Computed values

Task: estimate the DFT-PBEsol result for RuCaSr₂O₆ (I4/m, #87).
Answer: ΔEf -2.29 eV per atom

Task: estimate the GAM result for NiW₂TiSi₄ (Pm, #6) (remark: doubtful: it includes the strain energy of another functional's geometry).
Answer: ΔEf -0.60 eV per atom

Q: What does PET-OMat-S (machine-learned potential) give for Al₅Ag₄Ni (P3m1, #156)?
A: The ΔEf is -0.11 eV per atom.

Task: estimate the DFT-r2SCAN result for PtFe₈Mn (Cmmm, #65) (remark: doubtful: it includes the strain energy of another functional's geometry).
Answer: ΔEf -0.06 eV per atom